Within TM, Hf2 Si2 Ti1 in C2/m (remark: doubtful: it includes the strain energy of another functional's geometry) is found to have a formation energy of -0.8 eV/atom.
Within rMS-RPBEl, Cr1 Fe1 Si1 V1 in F4̄3m is found to have a density of states within about 0.2 eV of the Fermi level of 0.540 states/eV per atom, a mean Fermi velocity of 2.259 10⁵ m/s, a spin polarisation near the Fermi level of -97.34 % and a largest spin moment on one atom of 0.976 μB.
Within vdW-DF3-opt2, the (100) surface of TlHF2 in I4/mcm (14.6 Å film) is found to have a computed band gap of 3.7 eV.
Within PBEsol+DMFT, wolframite-type InVO4 in P2/c is found to have a largest lasting moment of a d shell in the paramagnet of 0.000 μB and a largest instantaneous moment of a d shell of 1.454 μB.
Within r2SCAN, the (100) surface of Mg2 N2 Zn1 in C2/m (9.3 Å film) is found to have a mean distance to the nearest neighbour of 1.920 Å, a distance between the film's outermost nuclei of 8.528 Å and a shortest distance between two atoms of 1.797 Å.
The (11-20) surface of V4N2PAs in P-6m2 (4.5 Å film) was studied in r2SCAN, where its mean distance to the nearest neighbour equals 2.048 Å, its distance between the film's outermost nuclei equals 3.721 Å and its shortest distance between two atoms equals 1.871 Å.
Within PBEsol, silver substituting for copper in Al1 Cu1 Ir1 Ru1 in P4mm (1 in 8) is found to have a substitution energy of 0.8 eV.
Within r2SCAN-L, neutral tungsten on the nickel site (site 3 of 3) in Ni7 W1 in P6̄m2 (24-atom cell, W-rich) (remark: doubtful: it includes the strain energy of another functional's geometry) is found to have a formation energy of 0.9 eV.
Within PBEsol, Sc substituting for Y in Y2PTe in P63/mmc (1 in 16) is found to have a density of states within about 0.4 eV of the Fermi level of 0.391 states/eV per atom.
Mo3 Pd1 Se8 in R3̄ was studied in r2SCAN+SOC, where its density of states within about 0.4 eV of the Fermi level equals 0.304 states/eV per atom, its largest spin moment on one atom equals 1.744 μB and its largest orbital moment on one atom, in size equals 0.062 μB.
Bromine substituting for selenium (site 1 of 2) in Ni1 Pd3 Se6 in R3 (1 in 24) was studied in HSE06 (remark: doubtful), where its density of states within about 0.4 eV of the Fermi level equals 0.354 states/eV per atom.
Within PBEsol, a neutral In interstitial in InHBr in C2/m (36-atom cell) is found to have a largest shift of a host atom of 1.334 Å.